Task: estimate the r²SCAN+D4 result for C9H3BCl4F2N2 in No. 2 (remark: doubtful).
Answer: electron effective mass m* 3.10 m₀

Q: What does r2SCAN give for TiRhCoTl in No. 119 (lattice parameters set to TiRhCoCd values)?
A: The density of electronic states g(E) within roughly 0.2 eV on either side of the Fermi level is 0.376 states/eV per atom, the mean Fermi velocity ⟨v_F⟩ is 4.331 10⁵ m/s, the spin polarisation near the Fermi level is 66.29 %, the isotropic shear modulus μ (Hill approximation) is 66.48 GPa, the Young's modulus E in the Hill approximation is 181.4 GPa and the maximum local spin moment is 1.357 μB.